At the r2SCAN with semicore states level, an O atom (bonded to 2 In and 1 Ga at 1.89 to 2.22 Å) in InGaZnO₄ in a low-density amorphous state at 5.24 g/cm³ (no defects, quench #1) (remark: such values missed their lab check; a learned potential made the glass) shows an electric quadrupole coupling constant C_Q of the O-17 nucleus of 5.33 MHz.
According to LAK on r2SCAN geometries, an O atom (bonded to 1 In, 1 Ga and 1 Zn; 2.89 Å from the defect) at an O vacancy (charge 0; the missing O was bonded to 2 Ga and 1 Zn; nearest metals Ga at 1.4 Å, Ga at 1.6 Å, Zn at 1.7 Å, Ga at 3.1 Å and Ga at 3.5 Å) in a-InGaZnO (In:Ga:Zn = 1:1:4) (remark: such values missed their lab check; a learned potential made the glass; the sign means little, as η is near 1) has an electric quadrupole coupling constant C_Q of the O-17 nucleus of -3.07 MHz.
According to LAK on r2SCAN geometries, an O atom (bonded to 3 In at 2.09 to 2.12 Å) in amorphous In-Zn oxide (In:Zn = 1:1) (defect-free, quenched sample 2) (remark: such values missed their lab check; a learned potential made the glass) has an electric quadrupole coupling constant C_Q of the O-17 nucleus of 3.96 MHz.
According to r2SCAN, an O atom (bonded to 3 In; 2.75 Å from the defect) at interstitial H (charge -1; as H on metal; nearest metals In at 1.7 Å, In at 2.0 Å, In at 3.0 Å, In at 3.1 Å and In at 3.1 Å) in amorphous In2O3 (remark: such values missed their lab check; a learned potential made the glass; usually not the lowest form at this charge; includes a lasting rearrangement of the glass) has an electric quadrupole coupling constant C_Q of the O-17 nucleus of 5.10 MHz and a ηQ of 0.19.
At the HSE06 on r2SCAN geometries level, an O atom (bonded to 4 Zn; 3.30 Å from the defect) at an O vacancy (charge +2; the missing O was bonded to 2 In and 2 Zn; nearest metals In at 2.5 Å, Zn at 2.6 Å, Zn at 2.6 Å, Zn at 2.6 Å and In at 2.7 Å) in a-InGaZnO (In:Ga:Zn = 5:1:6) (remark: such values missed their lab check; a learned potential made the glass; the sign means little, as η is near 1) shows an electric quadrupole coupling constant C_Q of the O-17 nucleus of -2.52 MHz.
According to r2SCAN, an O atom (bonded to 2 In and 1 Ga; 2.86 Å from the defect) at interstitial H (charge +1; as a hydroxyl; nearest metals Ga at 2.4 Å, In at 2.7 Å, Ga at 2.8 Å, In at 2.8 Å and In at 2.8 Å) in a-InGaZnO (In:Ga:Zn = 4:2:3) (remark: such values missed their lab check; a learned potential made the glass) has an electric quadrupole coupling constant C_Q of the O-17 nucleus of 4.76 MHz and a ηQ of 0.36.
According to LAK on r2SCAN geometries, an O atom (bonded to 1 In and 3 Zn; 3.40 Å from the defect) at an O vacancy (charge +2; the missing O was bonded to 2 In, 1 Ga and 1 Zn; nearest metals In at 2.0 Å, Zn at 2.2 Å, Ga at 2.3 Å, In at 2.7 Å and Zn at 3.3 Å) in a-InGaZnO (In:Ga:Zn = 1:3:6) (remark: such values missed their lab check; a learned potential made the glass; includes a lasting rearrangement of the glass) has an electric quadrupole coupling constant C_Q of the O-17 nucleus of -2.08 MHz.
According to r2SCAN, an O atom (bonded to 2 In, 1 Ga and 1 Zn; 3.90 Å from the defect) at an O vacancy (charge +2; the missing O was bonded to 2 In and 1 Ga; nearest metals Ga at 2.4 Å, In at 2.6 Å, Ga at 3.2 Å, In at 3.3 Å and Zn at 3.4 Å) in a-InGaZnO (In:Ga:Zn = 3:1:2) (remark: such values missed their lab check; a learned potential made the glass) has an electric quadrupole coupling constant C_Q of the O-17 nucleus of 3.28 MHz and a ηQ of 0.46.
At the r2SCAN level, an O atom (bonded to 1 In and 2 Ga; 3.16 Å from the defect) at interstitial H (charge -1; as H on metal; nearest metals In at 1.9 Å, In at 2.0 Å, Ga at 2.6 Å, In at 2.9 Å and Ga at 3.4 Å) in amorphous indium gallium oxide with an atomic In:Ga ratio of 1:1 (remark: such values missed their lab check; a learned potential made the glass; usually not the lowest form at this charge; includes a lasting rearrangement of the glass) shows an electric quadrupole coupling constant C_Q of the O-17 nucleus of 5.22 MHz and a ηQ of 0.16.
According to HSE06 on r2SCAN geometries, an O atom (bonded to 3 In; 3.09 Å from the defect) at interstitial H (charge -1; as a hydroxyl; nearest metals In at 2.8 Å, In at 2.8 Å, In at 2.9 Å, In at 3.0 Å and In at 3.1 Å) in a-InGaZnO (In:Ga:Zn = 2:1:1) (remark: such values missed their lab check; a learned potential made the glass; it may ionize in a larger cell; metals trap two of the electrons, and in HSE06 such forms are almost never as stable as charge +1; includes a lasting rearrangement of the glass) has an electric quadrupole coupling constant C_Q of the O-17 nucleus of 4.23 MHz.
According to LAK on r2SCAN geometries, an O atom (bonded to 3 In and 1 Zn at 1.96 to 2.28 Å) in a-InGaZnO (In:Ga:Zn = 5:1:3) (no defects, quench #1) (remark: such values missed their lab check; a learned potential made the glass) has an electric quadrupole coupling constant C_Q of the O-17 nucleus of -2.01 MHz.
At the LAK on r2SCAN geometries level, an O atom (bonded to 2 Ga and 1 Zn; 3.32 Å from the defect) (the higher in coupling of 2 such) at an O vacancy holding one H (charge -1; as H on metal; the missing O was bonded to 3 Ga; nearest metals Ga at 1.3 Å, Ga at 2.0 Å, Ga at 2.4 Å, Ga at 3.0 Å and Ga at 3.5 Å) in amorphous gallium zinc oxide with an atomic Ga:Zn ratio of 5:1 (remark: such values missed their lab check; a learned potential made the glass; metals trap two of the electrons, and in HSE06 such forms are almost never as stable as charge +1) shows an electric quadrupole coupling constant C_Q of the O-17 nucleus of 5.08 MHz.
At the LAK on r2SCAN geometries level, an O atom (bonded to 1 Ga and 3 Zn; 2.97 Å from the defect) at an O vacancy (charge +2; the missing O was bonded to 1 In and 3 Zn; nearest metals Zn at 2.0 Å, Zn at 2.0 Å, Zn at 2.3 Å, In at 2.4 Å and In at 3.3 Å) in a-InGaZnO (In:Ga:Zn = 1:1:2) (remark: such values missed their lab check; a learned potential made the glass; includes a lasting rearrangement of the glass) shows an electric quadrupole coupling constant C_Q of the O-17 nucleus of -2.71 MHz.
According to LAK on r2SCAN geometries, an O atom (bonded to 3 In and 1 Ga; 2.80 Å from the defect) at an O vacancy holding one H (charge -1; as H on metal; the missing O was bonded to 3 In and 1 Ga; nearest metals Ga at 2.0 Å, In at 2.3 Å, In at 2.3 Å, In at 2.8 Å and Zn at 3.5 Å) in a-InGaZnO (In:Ga:Zn = 3:2:1) (remark: such values missed their lab check; a learned potential made the glass; it may ionize in a larger cell; metals trap two of the electrons, and in HSE06 such forms are almost never as stable as charge +1; includes a lasting rearrangement of the glass) has an electric quadrupole coupling constant C_Q of the O-17 nucleus of 1.61 MHz.
According to HSE06 on r2SCAN geometries, an O atom (bonded to 3 In and 1 Ga; 3.78 Å from the defect) at interstitial H (charge -1; as H on metal; nearest metals In at 1.8 Å, In at 2.1 Å, Ga at 2.9 Å, In at 3.0 Å and Ga at 3.4 Å) in a-InGaZnO (In:Ga:Zn = 2:3:1) (remark: such values missed their lab check; a learned potential made the glass; usually not the lowest form at this charge) has an electric quadrupole coupling constant C_Q of the O-17 nucleus of -2.46 MHz.
According to LAK on r2SCAN geometries, an O atom (bonded to 2 In and 2 Zn; 3.29 Å from the defect) at an O vacancy (charge 0; the missing O was bonded to 3 In; nearest metals In at 1.5 Å, In at 1.9 Å, In at 2.9 Å, In at 3.5 Å and In at 3.7 Å) in a-InGaZnO (In:Ga:Zn = 4:1:1) (remark: such values missed their lab check; a learned potential made the glass; the structure isn't a minimum in HSE06) has an electric quadrupole coupling constant C_Q of the O-17 nucleus of 1.26 MHz.
At the HSE06 on r2SCAN geometries level, an O atom (bonded to 2 In and 2 Zn; to 2 In and 1 Zn without the defect; 3.36 Å from the defect) at an O vacancy (charge 0; the missing O was bonded to 1 In and 3 Zn; nearest metals Zn at 1.7 Å, In at 1.9 Å, Zn at 2.1 Å, Zn at 2.4 Å and Zn at 3.2 Å) in amorphous indium zinc oxide with an atomic In:Zn ratio of 1:3 (remark: such values missed their lab check; a learned potential made the glass; it may ionize in a larger cell; the sign means little, as η is near 1) shows an electric quadrupole coupling constant C_Q of the O-17 nucleus of 4.25 MHz.
At the r2SCAN level, an O atom (bonded to 3 Ga; 2.38 Å from the defect) at interstitial H (charge -1; as H on metal; nearest metals Ga at 1.5 Å, Ga at 2.9 Å, Ga at 2.9 Å, Ga at 3.0 Å and Ga at 3.0 Å) in amorphous Ga₂O₃ (a-Ga₂O₃) (remark: such values missed their lab check; a learned potential made the glass; usually not the lowest form at this charge; includes a lasting rearrangement of the glass) shows an electric quadrupole coupling constant C_Q of the O-17 nucleus of 6.45 MHz and a ηQ of 0.42.
According to r2SCAN with semicore states, an O atom (bonded to 4 Ga at 1.93 to 2.16 Å) in a-InGaZnO (In:Ga:Zn = 1:4:1) (no defects, quench #2) (remark: such values missed their lab check; a learned potential made the glass) has an electric quadrupole coupling constant C_Q of the O-17 nucleus of -2.89 MHz.
At the r2SCAN level, an O atom (bonded to 3 In and 1 Ga; 3.46 Å from the defect) at interstitial H (charge +1; as a hydroxyl; nearest metals In at 2.6 Å, In at 2.7 Å, In at 2.8 Å, In at 2.9 Å and In at 3.0 Å) in amorphous indium gallium oxide with an atomic In:Ga ratio of 3:1 (remark: such values missed their lab check; a learned potential made the glass; includes a lasting rearrangement of the glass) shows an electric quadrupole coupling constant C_Q of the O-17 nucleus of 1.73 MHz and a ηQ of 0.65.
At the HSE06 on r2SCAN geometries level, an O atom (bonded to 3 In and 1 Zn; 2.84 Å from the defect) at an O vacancy holding one H (charge +1; as H on metal; the missing O was bonded to 3 In and 1 Zn; nearest metals Zn at 2.1 Å, In at 2.1 Å, In at 2.6 Å, In at 3.1 Å and In at 3.2 Å) in amorphous indium zinc oxide with an atomic In:Zn ratio of 1:2 (remark: such values missed their lab check; a learned potential made the glass) shows an electric quadrupole coupling constant C_Q of the O-17 nucleus of -2.10 MHz.
At the HSE06 on r2SCAN geometries level, an O atom (bonded to 2 In and 1 Ga; 3.03 Å from the defect) at an O vacancy (charge 0; the missing O was bonded to 2 In and 1 Ga; nearest metals In at 1.7 Å, In at 1.7 Å, Ga at 2.6 Å, Ga at 3.1 Å and Ga at 3.3 Å) in amorphous indium gallium oxide with an atomic In:Ga ratio of 2:1 (remark: such values missed their lab check; a learned potential made the glass; it may ionize in a larger cell) shows an electric quadrupole coupling constant C_Q of the O-17 nucleus of 5.64 MHz.